DFT results

[r²SCAN] PdAuAgCu intermetallic in P4mm, substitutional Zn impurity at the Au site (Zn(Au)), 1/8 substitution: density of states within about 0.4 eV of the Fermi energy = 0.312 states/eV per atom
[GGA-PBEsol] Co5Ni2Ge4 (cobalt nickel germanide) in P3m1: density of states within about 0.4 eV of the Fermi energy = 0.918 states/eV per atom, spin polarisation of the electronic states near the Fermi level = -26.62 %, maximum local spin moment = 1.097 Bohr magnetons
[optB86b-vdW] β1-AlCu3: density of states within about 0.4 eV of the Fermi energy = 0.266 states/eV per atom
[HSE06] Ti2CoIn in P-1, Fe substituting for Co, 1 in 6 (remark: doubtful: the average over energy may be far from the value at the Fermi level itself, and can even change the other way): density of states within about 0.4 eV of the Fermi energy = 0.526 states/eV per atom
[OFR2] D022 Al3Nb: density of states within about 0.4 eV of the Fermi energy = 0.168 states/eV per atom
[HSE06] Ca2ScPt7P3 (calcium scandium platinum phosphide) in I-4m2, neutral Sc antisite on the Pt site (Sc(Pt)) (site 2 of 4), supercell size: 26 atoms: density of states within about 0.4 eV of the Fermi energy = 0.261 states/eV per atom
[LDA] RuAl5 intermetallic in I4/mcm, neutral Al vacancy (V(Al)) (2-fold site), supercell size: 24 atoms: density of states within about 0.4 eV of the Fermi energy = 0.491 states/eV per atom
[HSE06] delta-WN in P-6m2, Re substituting for W, 1 in 18: density of states within about 0.4 eV of the Fermi energy = 0.334 states/eV per atom
[GFN1-xTB (tight binding)] Zr2AgSe4 (zirconium silver selenide) in I41/amd, substitutional W impurity at the Zr site (W(Zr)), 1/8 substitution (remark: doubtful: the average over energy may be far from the value at the Fermi level itself, and can even change the other way): density of states within about 0.4 eV of the Fermi energy = 1.235 states/eV per atom
[r2SCAN+SOC] Sr3MgP (strontium magnesium phosphide) in Pm-3m: density of states within about 0.4 eV of the Fermi energy = 0.808 states/eV per atom
[HSE12] ZrMnP (zirconium manganese phosphide) in Pnma: density of states within about 0.4 eV of the Fermi energy = 0.425 states/eV per atom, spin polarisation of the electronic states near the Fermi level = -14.97 %, maximum local spin moment = 3.416 Bohr magnetons
[r2SCAN+SOC] LaPdGa intermetallic in P-6m2, neutral Pd self-interstitial (Pd(i)), supercell size: 36 atoms: density of states within about 0.4 eV of the Fermi energy = 0.696 states/eV per atom
[r²SCAN] Co5Ni intermetallic in P-62m, neutral Ni vacancy (V(Ni)), supercell size: 36 atoms: density of states within about 0.4 eV of the Fermi energy = 0.807 states/eV per atom, spin polarisation of the electronic states near the Fermi level = -66.88 %, total spin magnetic moment of the cell = 54.72 Bohr magnetons, maximum local spin moment = 1.807 Bohr magnetons
[LDA] Ti3NbRu3Co intermetallic in Amm2: density of states within about 0.4 eV of the Fermi energy = 0.796 states/eV per atom, spin polarisation of the electronic states near the Fermi level = 5.51 %, maximum local spin moment = 0.666 Bohr magnetons
[GGA-PBEsol] TiMo in Pmmn, neutral Ti vacancy (next to 8 Mo and 6 Ti), 32-atom cell: density of states within about 0.4 eV of the Fermi energy = 1.120 states/eV per atom
[GGA-PBEsol] Cr3Si in Pm-3n: density of states within about 0.4 eV of the Fermi energy = 0.682 states/eV per atom